First-principles data

We ran vdW-DF-cx on B2 AuY [Pm-3m] and found that its formation energy is -0.90 eV/atom. We ran optB86b-vdW on skutterudite Os4CeP12 and found that its formation energy is -0.65 eV/atom.